## the reaction BF* → B* + F* on Ir(100)
rev-vdW-DF2 results
remark: this method missed its lab check
activation barrier relative to the adsorbed reactant: 1.95 eV